[LAK on r2SCAN geometries] In-Ga-O in the amorphous phase (In:Ga at. ratio 1:5), Ga atom (bonded to 5 O; 3.98 Å from the defect) at interstitial H (charge -1; as H on metal; nearest metals Ga at 1.7 Å, In at 1.8 Å, Ga at 2.3 Å, In at 2.8 Å and Ga at 3.6 Å) (remark: such values missed their lab check; a learned potential made the glass; usually not the lowest form at this charge): NQCC C_Q for Ga-71 = -15.3 MHz
[HSE06 on r2SCAN geometries] amorphous Ga-Zn oxide (Ga:Zn = 2:1), Ga atom (bonded to 4 O; 3.07 Å from the defect) (the higher in coupling of 2 such) at an O vacancy (charge +2; the missing O was bonded to 2 Ga and 1 Zn; nearest metals Ga at 1.8 Å, Zn at 2.3 Å, Ga at 2.4 Å, Ga at 3.1 Å and Ga at 3.1 Å) (remark: such values missed their lab check; a learned potential made the glass; the sign means little, as η is near 1): NQCC C_Q for Ga-71 = -8.7 MHz